Simulation summary

HSE06 on r2SCAN+rVV10 geometries run on a free-standing (100) film of 6 cation layers cut from polar orthorhombic (Pca21) Hf0.5Zr0.5O2, polar axis c, Hf and Zr in alternate planes, with 1 H2O taken up on each face per 26 Å² cell (remark: not checked against measurements; sensitive to the arrangement of H) finished: vacuum level on the side the polarization points toward minus that on the opposite side = -0.21 eV, IE shift vs. bare film (from bulk Ev, avg. of both faces) = -0.69 eV
LDA on r2SCAN+rVV10 geometries run on Pca2_1 ZrO2 (001) slab in vacuum (6 cation layers), polar c axis, 27 Å² surface cell with 1 H2O adsorbed per face and 1 H⁺ moved from the P+ face to the P− face (remark: not checked against measurements; sensitive to the arrangement of H) finished: vacuum level on the side the polarization points toward minus that on the opposite side = 1.05 eV